Simulation summary

a-In–Ga–Zn–O with cation ratio In:Ga:Zn = 1:2:1, O atom (bonded to 1 In and 2 Ga; 2.78 Å from the defect) at an O vacancy (charge +2; the missing O was bonded to 2 Ga and 1 Zn; nearest metals Zn at 2.1 Å, Ga at 2.3 Å, Ga at 2.9 Å, Ga at 3.0 Å and Zn at 3.7 Å)
functional: HSE06 on r2SCAN geometries
remark: such values missed their lab check; a learned potential made the glass
quadrupole coupling C_Q of ¹⁷O: 4.11 MHz